Simulation summary

Ga4Al2P3As3 (Cm); DFT (LDA); mh* (harmonic average over directions): 0.239 mₑ
ordered GeS0.5Se0.5 (Pmc21), ultrathin sheet, 4L; PBE+rVV10L; mh* (harmonic average over directions): 0.579 mₑ
Bi2SeSCl2 (Pmc21); DFT (LDA); mh* (harmonic average over directions): 0.827 mₑ
3R-molybdenum disulfide, ultrathin sheet, 4L; vdW-DF2; mh* (harmonic average over directions): 0.846 mₑ
ZrGeSi4N8 (Pm); GFN1-xTB (tight binding) (remark: doubtful); mh* (harmonic average over directions): 1.728 mₑ
ordered Sn0.5Ge0.5Se (P21/m); SCAN; mh* (harmonic average over directions): 0.238 mₑ
TaNbO5 (Pmc21); DFT-PBEsol (remark: doubtful); mh* (harmonic average over directions): 5.046 mₑ
beta-zirconium nitride chloride; r2SCAN+rVV10; mh* (harmonic average over directions): 0.954 mₑ
HfSSe (C2/m); r2SCAN+D3(BJ); mh* (harmonic average over directions): 0.316 mₑ
ordered CsBr0.5Cl0.5 (Fm-3m); PBE+D3(BJ) (remark: doubtful); mh* (harmonic average over directions): 1.302 mₑ
ordered Mg0.5Zn0.5Se (P3m1); DFT-PBE; mh* (harmonic average over directions): 0.355 mₑ
Sn3MgO4 (Amm2), ultrathin sheet, 2L; vdW-DF; mh* (harmonic average over directions): 1.185 mₑ
PdSeO3 (palladium selenite) (P21/m); rev-vdW-DF2; mh* (harmonic average over directions): 2.165 mₑ
β-gallium selenide; DFT (LDA); mh* (harmonic average over directions): 0.169 mₑ [expt.: hole mass = 0.2 m_e (hexagonal, along c)]
ordered Na0.5Li1.5S3 (Cm); DFT-PBEsol; mh* (harmonic average over directions): 1.463 mₑ
MgCd2ZnTe4 (Cm); revPBE+D3(BJ); mh* (harmonic average over directions): 0.231 mₑ
CdZn3S3O (Amm2); PBE+U; mh* (harmonic average over directions): 0.389 mₑ
Sc2Ge2Se3S2 (P-3m1); rVV10; mh* (harmonic average over directions): 0.667 mₑ; G_Hill: 24.12 GPa; Young's modulus (Voigt–Reuss–Hill average): 61.26 GPa; elastic stiffness c11: 99.30 GPa; elastic stiffness c12: 29.08 GPa; elastic stiffness c13: 22.41 GPa
MgSn2GeO4 (Pm), ultrathin sheet, 2L; rVV10; mh* (harmonic average over directions): 1.558 mₑ
CoBr2Cl (Cmcm); DFT (LDA); mh* (harmonic average over directions): 3.266 mₑ
Ba3SrAl2Nb2O12 (I4mm); DFT (r2SCAN) (remark: doubtful); mh* (harmonic average over directions): 1.501 mₑ
K4HfZrF12 (C2); DFT-PBEsol (remark: doubtful); mh* (harmonic average over directions): 7.853 mₑ
MgP2SnS6 (C2); DFT (LDA); mh* (harmonic average over directions): 0.939 mₑ
SiGe5C6 (P31m); GFN1-xTB (tight binding); mh* (harmonic average over directions): 0.686 mₑ; G_Hill: 113.6 GPa; Young's modulus (Voigt–Reuss–Hill average): 278.1 GPa; ω_max(Γ) of the simulation cell: 715.8 cm⁻¹; excess enthalpy over a mechanical mixture of P63mc SiC and P63mc GeC: -43.52 meV/atom; VRH Poisson's ratio: 0.224
Zn4TeSeS2 (P-42m); SCAN; mh* (harmonic average over directions): 0.297 mₑ
MgZn3Cl8 (P1); DFT (LDA); mh* (harmonic average over directions): 1.077 mₑ
GaS (gallium(II) sulfide) (P63mc), ultrathin sheet, 3L; MS2; mh* (harmonic average over directions): 5.057 mₑ
ScNbO4 (scandium niobate) (Cmc21); DFT-PBE (remark: doubtful); mh* (harmonic average over directions): 1.710 mₑ
TiGeN2O (Cc); DFT-PBEsol; mh* (harmonic average over directions): 1.872 mₑ; excess enthalpy over a mechanical mixture of Cmc21 Ti2N2O and Cmc21 Ge2N2O: 33.29 meV/atom
Janus SnSSe (P3m1), sheet, 4 layers; PBE+D3(BJ); mh* (harmonic average over directions): 0.426 mₑ
PbCdTe2 (R3m); GLLB-SC; mh* (harmonic average over directions): 0.462 mₑ
MgHgZn2S4 (P3m1); revPBE; mh* (harmonic average over directions): 0.478 mₑ